We ran DFT-PBE on a B atom occupying a C lattice site (B_C) in NbWAlC (space group P-6m2) (site fraction 1/8) and found that its ΔE_sub is -0.22 eV.
We ran PBE+D3 on Ge substituting for In (next to 2 As and 2 Sb) in In2Ga3AlSbAs5 (space group Cm) (1 in 6) (remark: doubtful) and found that its ΔE_sub is 0.38 eV.
When a Cr atom occupying a Mo lattice site (Cr_Mo) (site 3 of 3) in WMo3S8 (space group Pmm2) (site fraction 1/6) is calculated with PET-OMat-S+D3(BJ) (machine-learned potential), the ΔE_sub is 0.71 eV.
We ran DFT (LDA) on a W atom occupying a Zr lattice site (W_Zr) in ZrCl3 (space group P63/mcm) (site fraction 1/6) (remark: doubtful: it includes the strain energy of another functional's geometry) and found that its ΔE_sub is 4.68 eV.